Calculated properties

formula, method, distance to the nearest Cu atom (at the easiest hop's saddle) [Å], height above the clean surface's outermost atom (at the easiest hop's saddle) [Å], Bader charge (at the easiest hop's saddle) [e], magnitude of its Hirshfeld spin moment (at the easiest hop's saddle) [μB]
single Si atom adsorbed on Cu(111), r2SCAN+rVV10, 2.23, 1.69, 0.32, 0.00